First-principles data

Calculations on the gas-phase dissociation (SiF3)2O⁺ → SiF3OSiF2 + F⁺ (parent molecule: hexafluorodisiloxane) with ωB97M-V//ωB97X-D3(BJ) (remark: not checked against measurements) yield a 0 K dissociation energy of 11.33 eV.